Computed values

Calculations on tetragonal BiOCl [P4/nmm] with r²SCAN+rVV10 yield a κ_lat along the highest-conductivity axis (T = 300 K, r2SCAN+rVV10) of 5.3 W/(m K). With r²SCAN+rVV10, we obtain for CuGaTeS [Cc] a volume per atom of 22.3 Å3/atom. With HSEsol, we obtain for ScSbTe [Pnma] a net spin moment of 0.00 μ_B/atom. Calculations on U2RhC2 [I4/mmm] with PBEsol, quasi-harmonic to first order yield an orientationally averaged linear TEC α at room temperature (GGA-PBEsol) of 6.7 ppm/K, a DFT-PBEsol average linear TEC in the range 300–1000 K of 7.7 ppm/K, a Grüneisen γ (PBEsol, 300 K) of 1.44 and a thermal pressure coefficient αK_T at room temperature (PBEsol) of 3.66 MPa/K.